{"compound": "TmOs2", "space_group": "P63/mmc", "method": "DFT (r2SCAN)", "mean atoms-in-molecules (AIM) basin volume for Tm [Å3]": 13.7, "mean atoms-in-molecules (AIM) basin volume for Os [Å3]": 19.3}
{"compound": "Rh5Ir", "space_group": "P4/mmm", "method": "DFT (r2SCAN)", "Rh 4d PDOS per atom integrated over occupied states": 8.1, "centroid of the occupied Rh 4d PDOS (EF = 0) [eV]": -3.17, "Ir 5d PDOS per atom integrated over occupied states": 7.8, "centroid of the occupied Ir 5d PDOS (EF = 0) [eV]": -3.84}
{"compound": "SrCaFeSnO6", "space_group": "F-43m", "method": "hybrid DFT (HSE06)", "maximum absolute site-projected moment within Fe spheres [μ_B]": 3.56}
{"compound": "C8H2O4F4·2H2O", "space_group": "P21/c", "method": "r²SCAN+rVV10 shifted to the HSE06 gap", "refractive index at 589 nm for light polarized along b": 1.56, "n at 589 nm along the indicatrix axis 30° from the crystallographic c axis": 1.73, "n (λ = 589 nm, E at 19° to a)": 1.87}
{"compound": "BaAuScS3", "space_group": "P21/m", "method": "DFT (r2SCAN)", "mean atoms-in-molecules (AIM) basin volume for Ba [Å3]": 25.7, "mean atoms-in-molecules (AIM) basin volume for Au [Å3]": 20.9, "mean atoms-in-molecules (AIM) basin volume for Sc [Å3]": 10.3, "mean atoms-in-molecules (AIM) basin volume for S [Å3]": 27.5}
{"compound": "LiScSnF6", "space_group": "P312", "method": "hybrid DFT (HSE06)", "calculated minimum direct energy gap [eV]": 5.84, "calculated Eg (with SOC) [eV]": 5.62, "calculated lowest direct bandgap including spin-orbit interaction [eV]": 5.78}
{"compound": "Zr2B", "space_group": "C2/m", "method": "DFT (r2SCAN)", "mean atoms-in-molecules (AIM) basin volume for Zr [Å3]": 18.4, "mean atoms-in-molecules (AIM) basin volume for B [Å3]": 14.5}
{"compound": "CmSCl", "space_group": "P21/c", "method": "r²SCAN+rVV10 shifted to the HSE06 gap", "direct-transition absorption onset at α = 1 × 10⁴ cm⁻¹ [eV]": 3.86, "calculated absorption edge offset above Eg [eV]": 0.17, "direct-transition absorption onset at α = 10 × 10⁴ cm⁻¹ [eV]": 3.96, "589 nm absorption coefficient due to k-conserving transitions [per μm]": 0.00, "ideal solar cell efficiency for a 0.5 μm thick absorber with direct absorption only [%]": 0.2}